{"formula": "iPrOH adsorbed on bare amorphous InGaZnO4", "case": "adsorbed without dissociation, 0.86/nm²", "xc": "HSE06-D3//r²SCAN+rVV10", "remark": "not checked against measurements; one small patch, and a learned potential made the glass", "adsorption energy E_ads (negative = exothermic) [eV]": -1.76}
{"formula": "a single Ru adatom on Cu(111) with Ir in a quarter of its top layer", "xc": "r²SCAN+rVV10", "remark": "the added element's arrangement is assumed", "energy change on exchange with a surface atom [eV]": -1.067}
{"formula": "monoclinic Al7BN8", "sg": "Cm, no. 8", "case": "Al-site Ti, alloy with ordered site occupancy, 4b crystallographic site with 4 adjacent nitrogen atoms, 1.90 Å away on average", "xc": "r²SCAN", "remark": "may be far off, from a poor partition", "Bader charge of the Ti atom in charge state +1 [e]": 2.04, "Bader charge of the Ti atom in charge state 0 [e]": 1.77, "Bader charge of the Ti atom in charge state -2 [e]": 1.12}
{"formula": "Ti substituting for Si at the metastable form of the coincidence interface of C54 TiSi2(001) with N-terminated TiN(111)", "case": "substituting on the most compressed Si site, one antisite atom per 1.38 nm², matched at 7:19 surface cells, rotated by 4.2°, TiN strained by -3.1% and -3.6%, with a the shortest axis and c the longest", "xc": "r²SCAN", "remark": "not checked against measurements; an idealized interface, with no sites tried inside the TiN; the clean interface may be only metastable", "solute binding energy relative to a substitutional site in bulk TiSi2, negative if bound [eV]": -2.37}
{"formula": "electron-impact cracking of HfClBr2 gas to HfBr2⁺ + Cl + 2e⁻", "xc": "r²SCAN-D4//ωB97X-D3(BJ)", "remark": "not checked against measurements", "thermodynamic energy threshold E_thr at 0 K [eV]": 12.64}
{"formula": "Sc- and W-codoped o-Hf0.5Zr0.5O2 (Pca2₁), Sc at 6.25% and W at 3.12% of the cation sublattice", "case": "0 GPa, Zr15Hf14Sc2WO64 quasirandom supercell, single configuration", "xc": "DFT-LDA", "remark": "not checked against measurements", "lattice constant a [Å]": 5.192, "b [Å]": 4.986, "lattice constant c [Å]": 5.008}
{"formula": "isolated neutral Rh–W diatomic system", "case": "different orbitals for different spins, lowest state found", "xc": "scalar-relativistic r²SCAN", "number of spin-up minus spin-down electrons with the atoms 1 Å apart": 3, "number of spin-up minus spin-down electrons with the atoms 1.1 Å apart": 3, "number of spin-up minus spin-down electrons with the atoms 1.2 Å apart": 3, "number of spin-up minus spin-down electrons with the atoms 1.3 Å apart": 3, "number of spin-up minus spin-down electrons with the atoms 1.4 Å apart": 3, "number of spin-up minus spin-down electrons with the atoms 1.5 Å apart": 3}
{"formula": "the aqueous cleavage of the Si-Si bond of SiH2(OH)-SiH2F (a cluster model of silicon) by OH⁻", "case": "3 further explicit waters, etchant at 1 mol/L, associative path", "xc": "ωB97M-V/SMD//B3LYP-D4", "remark": "this method missed its lab check", "free energy of the pre-reaction complex with respect to the isolated reactants at 25 °C [kJ/mol]": -13.0, "free energy of TS1 (Si–O formation with H transfer) relative to the isolated reactants at 25 °C [kJ/mol]": 30.6, "ΔG for forming the first intermediate, an adduct, from the separate reactants at 25 °C [kJ/mol]": -10.7, "Gibbs free energy of TS2 (Si–Si bond cleavage) relative to the separated reactants at 25 °C [kJ/mol]": 9.3, "G_rel of intermediate 2 after bond scission and attachment of a new group to the center (25 °C, reference: separated reactants) [kJ/mol]": -19.2, "ΔG‡ for H transfer via TS3 measured from the separated reactants at 25 °C [kJ/mol]": -14.7}
{"formula": "SiF4 on the bare RuAl(110) surface", "case": "adsorbed without dissociation, 1.00/nm²", "xc": "rev-vdW-DF2", "remark": "the same calculation in r2SCAN+rVV10 missed its lab check; partly dissociated, with a bond stretched by over 18%; at best metastable, as a reacted form is lower in r2SCAN+rVV10", "adsorption energy E_ads (negative = exothermic) [eV]": -0.45}
{"formula": "near-interfacial H_i defect in an a-HfO2/a-SiO2 stack", "case": "z = 0.8 Å into a-SiO2 (z = 0 at interface 1), nearest bonded atoms 1 O at q = +1 and 1 Hf at q = -1, εF = ε_VBM of a-HfO2, μ set by molecular H2", "xc": "HISS", "remark": "one site in one model; not checked against measurements", "ΔEf, charge state +1 [eV]": -3.65}
{"formula": "interfacial Cl in the Rh(111)/SiO2(0001) coincidence interface (crystalline SiO2, α-quartz structure, O-terminated)", "case": "one solute per 0.81 nm² of interface, lattice-matched at 13:4 surface cells with a 13.9° twist, mismatch strain of -1.5% and -1.5% taken up by SiO2", "xc": "RPBE", "remark": "the same calculation in r2SCAN missed its lab check; an idealized interface, with no sites tried inside the SiO2; a lower, rearranged form isn't counted; the fracture surfaces are metastable; the bare oxygen-rich face may have a lower form", "Rice-Wang change in cleavage work per impurity atom (negative when embrittling), impurity left on the Rh side of the cleaved interface [eV]": -3.17}
{"formula": "compacted amorphous SiO2", "case": "one HCl molecule, at the migration bottleneck of one glass model, inside a ring with 8 Si and 8 O members, centred 1.77 Å from the nearest atom before gas insertion, tightest contact 1.71 Å from guest H to host O", "xc": "r²SCAN on r²SCAN+rVV10 geometries", "remark": "not checked against measurements; the glass is a bond-switching model; for the intact gas, which may also react with the glass", "energy barrier for permeation from the gas phase to the highest saddle point on the most favourable path through the glass [eV]": 2.29, "energy barrier for diffusion along the easiest path through the glass (highest point minus lowest-energy site) [eV]": 2.27}
{"formula": "0.5 ML O(3-fold hollow)/Mo(110)-(2×1)", "case": "O atom (in CH3O3S; bonded to S, and to 2 Mo of the surface) of reacted MeSO3H (split into CH3O3S (on Mo) and H (on O)), surface coverage 0.89 nm⁻²", "xc": "PBEsol ΔSCF on r²SCAN+rVV10 geometries", "remark": "not checked against measurements; other products may be lower", "core-level O 1s binding-energy shift (relative to O bonded to S in gaseous MeSO3H, after adding the adsorbate-free surface's work function) [eV]": -0.70}
{"formula": "N on Se's site in free-standing monolayer 1T-HfSe2", "xc": "r²SCAN+rVV10", "remark": "a shallow level, mostly set by the cell's size; depends on the cell's size; such values missed their lab check", "(0/-1) acceptor level above the valence band [eV]": 0.16, "(0/-1) acceptor level below the conduction band [eV]": 0.79, "(0/-1) transition level referenced to vacuum [eV]": -5.74}
{"formula": "slab model of the monoclinic HfO2 (-111) surface (P21/c, free-standing, 8 cation layers)", "case": "in-plane lattice constants optimized, areas taken before relaxation, unpassivated", "xc": "LDA on r²SCAN+rVV10 geometries", "remark": "not checked against measurements", "surface formation energy (mean of both faces) [J/m²]": 1.32, "E − E(bulk monoclinic P21/c) [meV per cation]": 225.1, "absolute vacuum-level difference between the two surfaces [eV]": 0.00}
{"formula": "surface reaction MoO2(NH2)(ads) → MoO(NH)(OH)(ads) on Mo/N-terminated β-Mo2N(001)", "xc": "optB88-vdW//rev-vdW-DF2", "remark": "the same calculation in rev-vdW-DF2 missed its lab check", "ETS − EIS, with the adsorbed reactant as initial state [eV]": 1.58}
{"formula": "B in place of one Al atom 2.5 Å below the Al/Sc-terminated Al3Sc(111) surface", "xc": "rev-vdW-DF2", "B z-coordinate relative to the top atoms of the clean slab (positive towards vacuum) [Å]": -2.14, "distance of B from the ideal lattice position [Å]": 0.73, "nearest-neighbor B–Al distance [Å]": 2.39, "nearest-neighbor B–Sc distance [Å]": 2.63, "Bader net atomic charge Q(B) [e]": -1.90, "maximum atomic displacement d_max in the host [Å]": 0.38}
{"formula": "the gas-phase dissociation ZrF2(NMe2)2 → ZrF2(NMe2) + NMe2", "xc": "r²SCAN-D4//ωB97X-D3(BJ)", "remark": "not checked against measurements", "ΔE_diss(0 K) [eV]": 3.52}
{"formula": "Ir_4 cluster on graphene", "case": "no reaction with the surface", "xc": "GGA-PBEsol", "remark": "the same calculation in r2SCAN+rVV10 missed its lab check", "energy of the heaped or upright form less the flat-lying form [eV]": -0.78}
{"formula": "orthorhombic Pca2_1 ZrO2 doped with Sn on 6.25% of the cation sites, with uncompensated vacancies on 1.56% of the O sites", "case": "0 GPa, Zr30Sn2O63 quasirandom supercell, single configuration", "xc": "GGA-PBEsol", "remark": "not checked against measurements", "lattice constant a [Å]": 5.270, "b [Å]": 5.043, "lattice constant c [Å]": 5.083}
{"formula": "β-MoGe2", "sg": "I4/mmm", "case": "r2SCAN structure", "xc": "LAK + Boltzmann transport with a constant relaxation time", "remark": "the same calculation in r2SCAN missed its lab check on Hall coefficients for a constant mean free path; the mean Hall coefficient's sign depends on the scattering that is assumed", "ordinary low-field Hall coefficient RH for B ∥ a at 295 K (negative for electrons) [×10⁻¹⁰ m³/C]": -11.5, "initial slope dρ_H/dB of the ordinary Hall resistivity at 295 K for B ∥ c (negative if electron-like) [×10⁻¹⁰ m³/C]": 68.2, "directionally averaged low-field Hall coefficient R0 at T = 295 K [×10⁻¹⁰ m³/C]": 15.1}
{"formula": "Si(001)/SiO2/Hf0.5Zr0.5O2 stack", "case": "mean line of the regular O atoms inside the amorphous Hf0.5Zr0.5O2 in a stack", "xc": "PBEsol ΔSCF on HSE06 geometries", "remark": "one small model of the interface; includes this model's interface dipole", "O 1s core-electron binding energy (CEBE) from the Si VBM, anchored to one measured line [eV]": 531.01}
{"formula": "GaF3(01-12) at its sixfold site", "case": "ligand transfer F* + AlCl(CH3)2 → Cl* + AlF(CH3)2, which hands Cl to a top Ga atom (originally bonded to 6 F), 2.01 nm² cell", "xc": "r²SCAN+rVV10", "length of the newly formed Cl-Ga bond in the product [Å]": 2.13}
{"formula": "polar orthorhombic (Pca21) HfO2 with Ce on 6.25% of the cation sites", "case": "clamped to the polar phase's (001) plane at -2% biaxial strain, in its own lowest orientation, one quasi-random Hf30Ce2O64 cell", "xc": "r²SCAN+rVV10", "Bader charge of Ce (average) [e]": 2.41, "Bader charge of Hf (average) [e]": 2.73, "Bader charge of O (average) [e]": -1.35}
{"formula": "gaseous Mo(NtBu)(OH)2⁺", "case": "doublet, cation of: (tert-butylimido)dihydroxomolybdenum", "xc": "ωB97X-D3(BJ)", "Hirshfeld partial charge on molybdenum [e]": 1.01, "net charge on the tert-butylimido ligand from Hirshfeld population analysis [e]": 0.13, "charge on each hydroxyl ligand (Hirshfeld) [e]": -0.06, "integrated spin density on the Mo atom (Hirshfeld partitioning)": 0.98, "integrated Hirshfeld spin density on the tert-butylimido ligand": -0.03, "integrated spin density per hydroxyl ligand (Hirshfeld partitioning)": 0.02}
{"formula": "gas-phase dissociation Sn(NHMe)(NEtMe) → Sn(NHMe) + NEtMe", "xc": "PBE0-D3(BJ)//ωB97X-D3(BJ)", "remark": "not checked against measurements", "ΔE_diss(0 K) [eV]": 2.50}
{"formula": "gaseous YCl2(SH)⁺", "case": "doublet, cation of: dichloro(sulfanyl)yttrium", "xc": "ωB97X-D3(BJ)", "Hirshfeld partial charge on yttrium [e]": 1.05, "lowest net atomic charge on Cl from Hirshfeld population analysis [e]": -0.19, "maximum Hirshfeld atomic charge q_max(Cl) [e]": -0.15, "Hirshfeld charge q(SH) [e]": 0.29, "integrated spin density on the Y atom (Hirshfeld partitioning)": 0.01, "least positive Hirshfeld spin population of any chlorine atom": 0.00}
{"formula": "F2/θ-TaN(0001) with a full monolayer of NH on the next-layer N positions", "case": "coverage 1.12 per nm², reacted: split into 2 × F (on Ta), 1 F-F bond opened", "xc": "RPBE", "remark": "an idealized termination", "shortest adsorbate–surface F–Ta distance [Å]": 1.95}
{"formula": "second transition state in the aqueous oxidation of the Si-Ge bond of SiH(SiH3)2-GeH3 (a cluster model of SiGe) by HO2⁻", "case": "3 further explicit waters, etchant at 1 mol/L, multistep oxidation; at this point: Ge-O forms, Si-Ge breaks, O-O breaks and H transfer", "xc": "ωB97M-V/SMD//B3LYP-D4", "Si-Ge Wiberg bond order (bond to the leaving group)": 0.59, "IAO partial charge of the central Si [e]": 0.44, "leaving-germanium IAO charge [e]": 0.05}
{"formula": "intermediate in the aqueous cleavage of the Si-O bond of Si(CH3)2(OH)-OSiH3 (a cluster model of a low-k organosilicate) by OH⁻", "case": "3 further explicit waters, etchant at 1 mol/L, associative path; at this point: adduct", "xc": "B3LYP-D4/C-PCM", "Si(central)–O(leaving) bond length [Å]": 1.916}
{"formula": "amorphous In-Ga-Zn-O (In:Ga:Zn = 3:1:1)", "case": "Zn atom (neighbours O at 1.99, 1.99 and 2.00 Å; H at 1.78 Å; nearest metal In at 3.10 Å; 1.78 Å from the defect) at an O vacancy holding one H (charge +1; as H on metal; the missing O was bonded to 1 In and 3 Zn; nearest metals In at 2.0 Å, Zn at 2.1 Å, Zn at 2.2 Å, Zn at 2.7 Å and Zn at 3.2 Å)", "xc": "r²SCAN ΔSCF", "remark": "not checked against measurements; a learned potential made the glass; without the cell's charged background, about 0.2 eV higher per unit of positive charge", "XPS chemical shift ΔEb of the Zn 2p level relative to its mean in the defect-free film [eV]": 0.59}
{"formula": "interstitial H near the interface of SiO2 on Si0.5Ge0.5(001) strained to Si", "case": "2.1 Å into the Si0.5Ge0.5 from interface 1, bonded to 2 Si at charge +1, bonded to 1 Si at charge -1", "xc": "HSE", "remark": "one site in one model; this method missed its lab check", "29Si isotropic hyperfine interaction at the main spin-bearing atom, charge state 0 [MHz]": -665.2}